{"formula": "amorphous SiO2 with 4.1 Si-CH3 per nm²", "case": "F atom (in a molecule with no bond to the surface; bonded to C; one of 6 alike) of intact adsorbed hexafluoroacetylacetone (enol), coverage 0.69 per nm²", "xc": "PBEsol ΔSCF on r2SCAN+rVV10 geometries", "remark": "its lab check passed, but had no case like this; one small patch, and a learned potential made the glass; at best metastable, as a reacted form is lower", "F 1s BE (vs. E_vac of the adsorbate-free surface, one-point calibration to experiment) [eV]": 693.27}
{"formula": "pristine (-111) facet of m-HfO2", "case": "F atom (in C5HF6O2; bonded to C; F-C 1.34 Å; one of 3 alike) of reacted hexafluoroacetylacetone (enol) (split into C5HF6O2 (on Hf) and H (on O)), surface coverage 0.76 nm⁻²", "xc": "HSE06 ΔSCF on r2SCAN+rVV10 geometries", "remark": "its lab check passed, but had no case like this; other products may be lower", "F 1s BE (vs. E_vac of the adsorbate-free surface, one-point calibration to experiment) [eV]": 693.56}
{"formula": "amorphous Al2O3 with a surface OH density of 7.2 nm⁻²", "case": "F atom (bonded to Si; accepting an H bond from O; one of 2 alike) of intact adsorbed SiF2, surface coverage 0.90 nm⁻²", "xc": "r2SCAN ΔSCF on r2SCAN+rVV10 geometries", "remark": "its lab check passed, but had no case like this; one small patch, and a learned potential made the glass; the surface is metastable, as it has a lower form; a bond of the surface opens", "F 1s BE (vs. E_vac of the adsorbate-free surface, one-point calibration to experiment) [eV]": 690.76}
{"formula": "H-terminated Si(111) (one H per top-layer Si atom)", "case": "F atom (bonded to Si of the surface) of reacted NF3 (split into F2N (on Si) and F (on Si)), surface coverage 0.87 nm⁻²", "xc": "HSE06 ΔSCF on r2SCAN+rVV10 geometries", "remark": "other products may be lower", "F 1s BE (vs. E_vac of the adsorbate-free surface, one-point calibration to experiment) [eV]": 690.32}
{"formula": "bare W(110) slab", "case": "F atom (in FS; bonded to S) of reacted SF6 (split into FS (on W) and 5 × F (on W)), surface coverage 0.88 nm⁻²", "xc": "RPBE ΔSCF on r2SCAN+rVV10 geometries", "remark": "its lab check passed, but had no case like this; other products may be lower", "F 1s core-electron binding energy (CEBE) from EF on a scale anchored to one measured line [eV]": 682.91}
{"formula": "(0001) surface of β-Si3N4 with NH2 and NH coverages of 6.0 and 6.0 nm⁻²", "case": "F atom (bonded to B; one of 3 alike) of intact adsorbed BF3, surface coverage 0.67 nm⁻²", "xc": "HSE06 ΔSCF on r2SCAN+rVV10 geometries", "remark": "its lab check passed, but had no case like this", "F 1s BE (vs. E_vac of the adsorbate-free surface, one-point calibration to experiment) [eV]": 689.69}
{"formula": "Ru(0001), with a full layer of H in fcc hollows", "case": "F atom (in C4HF6; bonded to C; F-C 1.31 Å; one of 2 alike) of reacted hexafluorobutadiene (turned into C4HF6 (with H from the slab, on Ru)), coverage 0.99 per nm²", "xc": "RPBE ΔSCF on r2SCAN+rVV10 geometries", "remark": "its lab check passed, but had no case like this; other products may be lower", "F 1s core-electron binding energy (CEBE) from EF on a scale anchored to one measured line [eV]": 687.56}
{"formula": "amorphous InGaZnO4 with a surface OH density of 6.9 nm⁻²", "case": "F atom (in ClF; bonded to Cl; accepting an H bond from O) of reacted ClF3 (split into ClF2O (with O from the slab, on In) and F (on In)), surface coverage 0.86 nm⁻²", "xc": "r2SCAN ΔSCF on r2SCAN+rVV10 geometries", "remark": "its lab check passed, but had no case like this; one small patch, and a learned potential made the glass; the surface is metastable, as it has a lower form; other products may be lower; less sure, as electrons probably drifted into a level that the hole pulls down", "F 1s BE (vs. E_vac of the adsorbate-free surface, one-point calibration to experiment) [eV]": 689.29}
{"formula": "clean C54-TiSi2(001)", "case": "F atom (bonded to B) of intact adsorbed BF3, surface coverage 0.64 nm⁻²", "xc": "PBEsol ΔSCF on r2SCAN+rVV10 geometries", "remark": "its lab check passed, but had no case like this; the thin slab distorts; the surface is metastable, as it has a lower form", "F 1s core-electron binding energy (CEBE) from EF on a scale anchored to one measured line [eV]": 686.18}
{"formula": "pristine RuAl(110)", "case": "F atom (bonded to Si) of intact adsorbed SiF4, surface coverage 1.00 nm⁻²", "xc": "r2SCAN ΔSCF on r2SCAN+rVV10 geometries", "remark": "its lab check passed, but had no case like this; partly dissociated, with a bond stretched by over 18%; at best metastable, as a reacted form is lower", "F 1s core-electron binding energy (CEBE) from EF on a scale anchored to one measured line [eV]": 685.55}
{"formula": "O/TiN(111) (1 ML in bulk-continuation N sites, 1/3 of the O present as OH)", "case": "F atom (in C4HF5, which has no bond to the surface; bonded to C; F-C 1.34 Å) of reacted hexafluorobutadiene (split into C4HF5 (with H from the slab, with no bond to the surface) and HF (with H from the slab, with no bond to the surface)), surface coverage 1.08 nm⁻²", "xc": "r2SCAN ΔSCF on r2SCAN+rVV10 geometries", "remark": "its lab check passed, but had no case like this; an idealized termination; other products may be lower; a charge-transfer final state, so the main line may lie higher", "F 1s core-electron binding energy (CEBE) from EF on a scale anchored to one measured line [eV]": 687.35}
{"formula": "Si(001) with an overlayer of SiO2", "case": "added F atom (bonded to 1 Si at 1.61 Å; 0.7 Å into the amorphous SiO2 from the interface) at a Si dangling bond (backed by three Si) with added F (charge 0; at the interface) in a stack", "xc": "PBEsol ΔSCF on HSE06 geometries", "remark": "atoms' shifts narrowly missed their lab check; one small model of the interface", "F 1s peak position in binding energy (zero at the Si VBM, one-point experimental calibration) [eV]": 685.40}
{"formula": "bare Cu(111)", "case": "F atom (bonded to Ge) of intact adsorbed GeF4, coverage 1.14 per nm²", "xc": "RPBE ΔSCF on r2SCAN+rVV10 geometries", "remark": "its lab check passed, but had no case like this; at best metastable, as a reacted form is lower", "F 1s core-electron binding energy (CEBE) from EF on a scale anchored to one measured line [eV]": 683.99}
{"formula": "clean c-TaN(100) with a distorted structure", "case": "F atom (bonded to Ta of the surface; F-surface Ta 1.91 Å; one of 3 alike) of reacted hexafluorobutadiene (split into C4F2 (on N and Ta) and 4 × F (on Ta)), surface coverage 0.65 nm⁻²", "xc": "RPBE ΔSCF on r2SCAN+rVV10 geometries", "remark": "its lab check passed, but had no case like this; the thin slab distorts; the surface is metastable, as it has a lower form; the slab is probably too thin, so it may be 0.4 eV off; other products may be lower", "F 1s core-electron binding energy (CEBE) from EF on a scale anchored to one measured line [eV]": 684.14}
{"formula": "Ir(111), with a quarter layer of O in fcc hollows (2×2)", "case": "F atom (bonded to W; one of 4 alike) of intact adsorbed WF6, coverage 0.98 per nm²", "xc": "RPBE ΔSCF on r2SCAN+rVV10 geometries", "remark": "its lab check passed, but had no case like this; partly dissociated, with a bond stretched by over 18%; a bond of the surface opens", "F 1s core-electron binding energy (CEBE) from EF on a scale anchored to one measured line [eV]": 683.46}